Simulation summary

Crystal & Case & Method & Remark & Initial-state Ga 1s binding-energy shift (relative to its element's mean in the defect-free film) [eV] & Initial-state Ga 1s binding-energy shift (relative to the same atom without the defect) [eV] \\
\hline
InGaZnO4 in a low-density amorphous state at 5.24 g/cm³ & Ga atom (bonded to 5 O; to 4 O without the defect; 3.47 Å from the defect) at an O vacancy holding one H (charge -1; as H on metal; the missing O was bonded to 1 Ga and 2 Zn; nearest metals Zn at 1.3 Å, Zn at 1.6 Å, Ga at 1.7 Å, In at 3.1 Å and Zn at 3.5 Å) & r²SCAN & not checked against measurements; a learned potential made the glass; metals trap two of the electrons, and in HSE06 such forms are almost never as stable as charge +1; without the cell's charged background, about 0.2 eV higher per unit of positive charge; with the core hole its sign may differ & -0.15 & -0.01 \\